With r2SCAN, we obtain for the Σ67 (337)[1-10] symmetric tilt grain boundary in fcc Rh (remark: a lower structure may exist) a minimum Rh–Rh separation of 2.46 angstrom.